First-principles data

## palmierite-type strontium orthovanadate, -1% (101̄0) biaxial strain
r²SCAN results
remark: doubtful
electron effective mass: 2.18 electron masses

## Ti4PtNiAl6 [Imm2], +0.5% biaxial strain in the (001) plane
HSE06 results
volume: 15 Å³ per atom